Computed values

Compound & Space group & Case & Theory & Remark & Result \\
\hline
C$_{2}$PtTi$_{3}$ & P6$_{3}$/mmc & neutral vacant C site (Va$_\text{C}$), 48 atoms per supercell & r2SCAN meta-GGA & - & near-Fermi-level density of states (DOS, window half-width ≈ 0.4 eV) 0.541 states/eV per atom \\
skippenite (Bi$_{2}$Se$_{2}$Te) & R$\bar{3}$m & Ag-on-Bi substitution (Ag$_\text{Bi}$), 1/14 substitution & r²SCAN+rVV10 & doubtful & substitution energy E$_{sub}$ 1.8 eV \\
K$_{2}$PRb & Fm$\bar{3}$m & (110) slab, t$_{film}$ = 16.8 Å & HSE06 hybrid DFT & - & surface energy γ 0.3 J m-2 \\
Ga$_{3}$GdO$_{6}$ & C2/m & - & MS1 & - & conduction-band effective mass 0.31 m_e \\
PdTe2 & P-3m1 & - & AM05 & - & near-Fermi-level density of states (DOS, window half-width ≈ 0.4 eV) 0.466 states/eV per atom \\
Cu$_{3}$Pt$_{5}$ & R$\bar{3}$m & - & LDA (VWN) & - & near-Fermi-level density of states (DOS, window half-width ≈ 0.4 eV) 0.758 states/eV per atom \\
Cl$_{2}$Se$_{2}$Zr & C2/m & - & r²SCAN+D3(BJ) & - & formation energy per atom -1.6 eV/atom \\
Nb4CuSi & P4/mcc & Ag substituting for Cu, 1 in 8 & SG4 & - & substitution energy E$_{sub}$ 1.1 eV \\
Bi2Te3 & - & neutral Te vacancy (site 3 of 3) in a sheet, 30-atom cell & HSE06 hybrid DFT & - & ionization potential (IP) 5.1 eV \\
Ni12In2AlGa & I4/mmm & - & BEEF-vdW & doubtful: it includes the strain energy of another functional's geometry & energy relative to the composition-weighted average of Ni$_{6}$InGa and Ni$_{6}$InAl in their P4/mmm forms 0.744 meV/atom \\
Y3C & Immm & (010) surface, 7.4 Å film & r2SCAN meta-GGA & - & near-Fermi-level density of states (DOS, window half-width ≈ 0.2 eV) 0.785 states/eV per atom \\
BaCaCoN$_{2}$ & C2/m & - & DFT-LDA & doubtful: it includes the strain energy of another functional's geometry & formation energy per atom -1.0 eV/atom \\
Sn$_{3}$O$_{4}$ (tritin tetraoxide) & Pbam & (100) slab, t$_{film}$ = 7.3 Å & r2SCAN meta-GGA & - & electron affinity 4.2 eV \\
In$_{5}$Zn$_{2}$Zr$_{4}$ & P2/m & - & DFT (PBEsol) & - & volume 20 Å³/atom \\
CLa$_{2}$NNi$_{4}$Sb$_{2}$ & C2/m & - & DFT (PBEsol) & - & volume 16 Å³/atom \\
AlPd$_{2}$SbTi$_{2}$ & I$\bar{4}$2d & - & HSE06 hybrid DFT & - & calculated max. energy gap near E$_{F}$ 0.876 eV; calculated electronic gap between occupied and empty levels 0.876 eV \\
HfO$_{2}$ (hafnium dioxide) & Pca2$_{1}$ & Sc-on-Hf substitution (Sc$_\text{Hf}$), 1/8 substitution & DFT (PBEsol) & - & substitution energy E$_{sub}$ 2.6 eV \\
Ga$_{2}$InLaPt & P4/nmm & neutral vacant La site (Va$_\text{La}$), 30-atom host supercell, chemical potentials taken from the elemental phases & DFT (PBEsol) & - & E$_{form}$ 4.2 eV \\
BeHg$_{9}$Mg$_{2}$S$_{6}$Te$_{6}$ & Cm & - & PET-OMat-S (machine-learned potential) & - & bulk elastic modulus 40 GPa \\
Ba3Sn2O7 & I4/mmm & Cr substituting for Sn, 1 in 4 & r2SCAN meta-GGA & - & net spin magnetisation per cell 2 Bohr magnetons; highest spin moment of any atom 1.770 Bohr magnetons \\
CoGaMn$_{2}$ & F$\bar{4}$3m & Cu-on-Co substitution (Cu$_\text{Co}$), 1/8 substitution & r2SCAN meta-GGA & - & near-Fermi-level density of states (DOS, window half-width ≈ 0.4 eV) 0.332 states/eV per atom; spin polarization around the Fermi energy 15.72 %; net spin magnetisation per cell 66 Bohr magnetons; highest spin moment of any atom 3.774 Bohr magnetons \\
Cd$_{2}$S$_{2}$TeZn & Imm2 & (010) slab, t$_{film}$ = 6.3 Å & HSE12+SOC & - & ionization potential (IP) 5.7 eV \\
FIrS & R3m & Sb-on-S substitution (Sb$_\text{S}$), 1/16 substitution & r²SCAN+D3(BJ) & - & substitution energy E$_{sub}$ 1.8 eV \\
Al$_{2}$CuIr & Cmme & neutral antisite Cu on the Al sublattice (Cu$_\text{Al}$) (14-fold site), 32-atom host supercell, chemical potentials taken from the elemental phases & r2SCAN meta-GGA & - & E$_{form}$ 1.5 eV \\